First-principles data

Formula & Space group & System & Functional & Remark & Result \\
\hline
MnFe$_{2}$Ni$_{3}$ & Amm2, no. 38 & (010) face, film thickness 5.2 Å & HISS & doubtful & spin polarisation in the vicinity of the Fermi level 7.84 % \\
Ba$_{2}$MgAl$_{2}$As$_{4}$ & P$\bar{1}$, no. 2 & $\mathrm{Ag_{Mg}}$, 1-in-4 replacement & hybrid DFT (HSE06) & - & computed largest eigenvalue gap in the neighborhood of the Fermi level 0.297 eV; computed energy of the lowest unoccupied state relative to the highest occupied state 0.000 eV \\
TiRu$_{3}$P$_{2}$ & Pmc2$_{1}$, no. 26 & (010) face, film thickness 6.8 Å & hybrid DFT (HSE06) & doubtful: it includes the strain energy of another functional's geometry & γ$_{surf}$ 2.49 J m-2 \\
Ba$_{3}$NiO$_{4}$ & R$\bar{3}$c, no. 167 & $\mathrm{Sn_{Ni}}$, 1-in-4 replacement & DFT (r2SCAN) & - & substitutional energy -0.56 eV \\
LaRh$_{4}$In$_{6}$ & I$\bar{4}$2m, no. 121 & - & DFT-PBEsol & without LO-TO splitting & maximum zone-center phonon frequency (no LO-TO splitting) 244 cm-1 \\
Hf$_{5}$CN$_{4}$ & I4/mmm, no. 139 & (110) face, film thickness 9.0 Å & DFT (r2SCAN) & - & E$_{vac}$ − E$_{F}$ 2.15 eV \\
Pt$_{9}$Sn$_{2}$Sb & P4/mmm, no. 123 & $\mathrm{Ir_{Pt}}$ (site 2 of 4), 1-in-18 replacement & DFT-PBEsol & - & substitutional energy 0.51 eV \\
MgScZr2 & Pmm2 & (110) surface, 7.7 Å film & DFT-PBEsol & - & E$_{vac}$ − E$_{F}$ 3.89 eV \\
BaIrGa$_{2}$ & P6$_{3}$/mmc, no. 194 & $\mathrm{Ir_{i}}^{0}$, supercell of 32 atoms & DFT (r2SCAN) & - & density of electronic states g(E) within roughly 0.4 eV on either side of the Fermi level 0.524 states/eV per atom \\
MgPtIn & F$\bar{4}$3m, no. 216 & - & PBEsol+SOC & - & computed bandgap 0.00 eV \\
Y$_{2}$Fe$_{3}$Al & P6$_{3}$/mmc, no. 194 & $\mathrm{H_{i}}^{0}$, supercell of 36 atoms & DFT-PBEsol & - & maximum change in position of a host atom 0.163 Å \\
LuScHfO5 & Cmc21 & V substituting for Hf, 1 in 4 & hybrid DFT (HSE06) & - & computed largest eigenvalue gap in the neighborhood of the Fermi level 3.305 eV; computed energy of the lowest unoccupied state relative to the highest occupied state 3.305 eV; total magnetization of the cell 1 μ_B; maximum spin magnetic moment on a single atom 0.819 μ_B \\